NbMo₅ (#10) was studied in PET-MAD-S 1.6 (machine-learned potential), where its frequency of the lowest Γ-point optical mode (negative values denote imaginary frequencies) equals 117.7 cm^-1.
InGaS₃ (#161) was studied in PBEsol, where its frequency of the lowest Γ-point optical mode (negative values denote imaginary frequencies) equals 67.49 cm^-1.
Ga3SbS4 (I4/mmm) was studied in PBEsol, where its frequency of the lowest Γ-point optical mode (negative values denote imaginary frequencies) equals 68.94 cm^-1.
AuCuSn₈ (#21) was studied in MACE-MPA-0 (machine-learned potential), where its frequency of the lowest Γ-point optical mode (negative values denote imaginary frequencies) equals 19.41 cm^-1.
WSiC₂ (#156) was studied in PBEsol, where its frequency of the lowest Γ-point optical mode (negative values denote imaginary frequencies) equals 146.9 cm^-1.
ZrTi₅N₆ (#12) was studied in PET-OMat-S (machine-learned potential), where its frequency of the lowest Γ-point optical mode (negative values denote imaginary frequencies) equals 141.5 cm^-1.
Within PET-OMAD-S (machine-learned potential), TaSiC₂ (#156) is found to have a frequency of the lowest Γ-point optical mode (negative values denote imaginary frequencies) of 63.77 cm^-1.
ScCu₂InO₄ (#12) was studied in PBEsol, where its frequency of the lowest Γ-point optical mode (negative values denote imaginary frequencies) equals 60.54 cm^-1.